Q: What does r2SCAN+rVV10 give for initially clean rutile TiO2(110) with 2.6 adsorbed HBr molecules per nm² (1.15 nm² cell) (remark: from a provisional projection; sensitive to the slab's thickness)?
A: The mean Br-Ti ICOHP (added Br bonded to 1 Ti) is -3.75 eV and the mean Br-Ti bond order ICOBI (added Br bonded to 1 Ti) is 0.86.